Calculated properties

PET-OMAD-S (machine-learned potential) run on ordered AlSe0.5S0.5 in R3m finished: G_Hill = 16.69 GPa, Hill-averaged Young's modulus = 39.76 GPa, C11 = 92.06 GPa, C12 = 23.65 GPa, C13 = 5.12 GPa, C33 = 14.77 GPa
MACE-MPA-0 (machine-learned potential) run on BaLaTe2 in P4/mmm finished: G_Hill = 23.44 GPa, Hill-averaged Young's modulus = 59.35 GPa, C11 = 69.75 GPa, C12 = 44.58 GPa, C13 = 10.41 GPa, C33 = 110.4 GPa
PET-OMat-S (machine-learned potential) run on Ru2MoNb3 in Cmmm finished: G_Hill = 83.33 GPa, Hill-averaged Young's modulus = 222.3 GPa, ν_VRH = 0.334, isotropic aggregate VP = 5.851 km/s, polycrystalline transverse sound velocity = 2.921 km/s, Debye temperature (elastic) = 384.4 K
PET-OMat-S (machine-learned potential) run on Au2Rb4HCl in P2/m finished: G_Hill = 5.72 GPa, Hill-averaged Young's modulus = 14.46 GPa, highest Γ-point phonon frequency of the simulation cell = 417.4 cm^-1, ν_VRH = 0.265, isotropic aggregate VP = 2.086 km/s, polycrystalline transverse sound velocity = 1.180 km/s